Q: What does r2SCAN+U give for ZnV4(PO4)6 (P-1)?
A: The computed lowest direct bandgap is 1.20 eV.

In the lab, NaI (Fm-3m) shows a band gap of 5.8 eV.
Task: estimate the HSE06 hybrid DFT result for sodium iodide (No. 225).
Answer: computed lowest direct bandgap 4.78 eV, computed E_gap with SO coupling 4.42 eV and computed direct gap E_g,dir with spin-orbit coupling included 4.42 eV

Task: estimate the HSE06 hybrid DFT result for C17H18O2 (P21).
Answer: computed lowest direct bandgap 4.45 eV and computed E_gap with SO coupling 4.42 eV

Q: What does HSE06 hybrid DFT give for NbHSe2 (R3m)?
A: The computed lowest direct bandgap is 2.51 eV and the computed E_gap with SO coupling is 1.93 eV.

Task: estimate the HSE06 hybrid DFT result for Tl₂ErYS₄ (No. 10) (remark: 4f levels left out).
Answer: computed lowest direct bandgap 2.40 eV, computed E_gap with SO coupling 1.83 eV and computed direct gap E_g,dir with spin-orbit coupling included 2.36 eV

Task: estimate the HSE06 hybrid DFT result for Cs₃Cd₂Cl₄F₃ (No. 44).
Answer: computed lowest direct bandgap 5.06 eV and computed E_gap with SO coupling 4.70 eV

Task: estimate the HSE06 hybrid DFT result for VSe2 (Fmm2).
Answer: computed lowest direct bandgap 0.89 eV

Task: estimate the GW (G₀W₀@r2SCAN) result for α-selenium dioxide.
Answer: computed lowest direct bandgap 6.10 eV, VBM quasiparticle weight Z 0.76, quasiparticle weight at the conduction band minimum 0.81, computed E_gap with SO coupling 5.81 eV and computed direct gap E_g,dir with spin-orbit coupling included 6.09 eV

Q: What does HSE06 hybrid DFT give for Ce₂At₃Br₃ (No. 174)?
A: The computed lowest direct bandgap is 3.24 eV.

Q: What does r2SCAN meta-GGA give for samarium oxycarbonate (No. 63) (remark: 4f levels left out)?
A: The computed lowest direct bandgap is 4.56 eV.

Task: estimate the HSE06 hybrid DFT result for K₂Hg₂PtCl₈ (No. 12).
Answer: computed lowest direct bandgap 3.35 eV, computed E_gap with SO coupling 2.93 eV and computed direct gap E_g,dir with spin-orbit coupling included 3.01 eV

Q: What does r2SCAN+rVV10 give for CsP₅ (No. 26)?
A: The computed lowest direct bandgap is 1.62 eV.

Q: What does HSE06 hybrid DFT give for Tl2BaNb2O7 (C2/m)?
A: The computed lowest direct bandgap is 3.45 eV, the computed E_gap with SO coupling is 2.59 eV and the computed direct gap E_g,dir with spin-orbit coupling included is 3.43 eV.

Task: estimate the HSE06 hybrid DFT result for Y₂GeSe₄ (No. 227).
Answer: computed lowest direct bandgap 1.65 eV and computed E_gap with SO coupling 1.59 eV

Task: estimate the HSE06 hybrid DFT result for C₁₂H₁₄CoN₄O₆ (No. 2).
Answer: computed lowest direct bandgap 3.18 eV

Task: estimate the HSE06 hybrid DFT result for SrLa2HfO6 (R3).
Answer: computed lowest direct bandgap 5.97 eV, computed E_gap with SO coupling 5.66 eV and computed direct gap E_g,dir with spin-orbit coupling included 5.96 eV

Q: What does r2SCAN+rVV10 give for barium diselenide (No. 12)?
A: The computed lowest direct bandgap is 0.96 eV.

Q: What does r2SCAN meta-GGA give for AlH₇B₂P₂O₁₃ (No. 15)?
A: The computed lowest direct bandgap is 6.58 eV.

Q: What does HSE06 hybrid DFT give for SrDy2S4 (Pnma) (remark: 4f levels left out)?
A: The computed lowest direct bandgap is 2.69 eV.

Task: estimate the HSE06 hybrid DFT result for Al2CrCl8 (Pca21).
Answer: computed lowest direct bandgap 3.49 eV

Q: What does HSE06 hybrid DFT give for Ba2BiNpO6 (C2/m)?
A: The computed lowest direct bandgap is 3.04 eV.

Q: What does HSE06 hybrid DFT give for Ba₂Zr₆BCl₁₇ (No. 87)?
A: The computed lowest direct bandgap is 1.78 eV and the computed E_gap with SO coupling is 1.73 eV.

Task: estimate the HSE06 hybrid DFT result for C12H10BrNO (P-1).
Answer: computed lowest direct bandgap 3.64 eV and computed E_gap with SO coupling 3.49 eV

Q: What does HSE06 hybrid DFT give for Cs₂NaUOF₅ (No. 107)?
A: The computed lowest direct bandgap is 3.66 eV.

Q: What does HSE06 hybrid DFT give for AgBiF₅ (No. 15)?
A: The computed lowest direct bandgap is 1.50 eV and the computed E_gap with SO coupling is 1.36 eV.

Q: What does HSE06 hybrid DFT give for PbPu₂Cl₈ (No. 12)?
A: The computed lowest direct bandgap is 3.50 eV.

Task: estimate the HSE06 hybrid DFT result for RbNaCd3O4 (Cm).
Answer: computed lowest direct bandgap 1.78 eV and computed E_gap with SO coupling 1.78 eV

Task: estimate the HSE06 hybrid DFT result for CsScO₂ (No. 122).
Answer: computed lowest direct bandgap 5.23 eV and computed E_gap with SO coupling 5.22 eV

Task: estimate the HSE06 hybrid DFT result for Na₂Ni₂USe₄ (No. 2).
Answer: computed lowest direct bandgap 1.69 eV

Task: estimate the HSE06 hybrid DFT result for RbK₂NaCl₄ (No. 63).
Answer: computed lowest direct bandgap 6.10 eV and computed E_gap with SO coupling 6.08 eV

Task: estimate the HSE06 hybrid DFT result for K2Bi2US6 (C2/m).
Answer: computed lowest direct bandgap 2.59 eV

Task: estimate the HSE06 hybrid DFT result for Mg₂Si₅N₈ (No. 9).
Answer: computed lowest direct bandgap 4.77 eV and computed E_gap with SO coupling 4.69 eV